Simulation summary

| formula | space group | theory | result |
|---|---|---|---|
| In9Pd4Tb11 | No. 65 | r2SCAN | E_form -0.80 eV/atom |
| PbAgRb2F6 | No. 225 | r2SCAN | CIE 1976 lightness 21; a* 49; CIELAB yellow-blue coordinate b* 21; C* value in CIELAB color space 54 |
| CaMg5S6 | C2/m | r2SCAN | main component V_zz of the EFG tensor at Ca 0.28 ×10²¹ V/m²; quadrupole asymmetry parameter for calcium 0.53; modulus of the calcium nuclear quadrupole coupling e²Qq/h 0.278 MHz; highest-frequency Ca NQR line 0.058 MHz |
| He | No. 225 | r2SCAN+rVV10 | computed minimum vertical gap between the valence and conduction bands 18.23 eV |